Calculated properties

C_B(0,-1) C_B(0,0) C_B(1,0) C_N(-1,-2) C_N(0,-1) C_N(0,-2) defect in hBN under (−1, −1)% strain; ΔSCF with r²SCAN; triplet above the ground state: 1.35 eV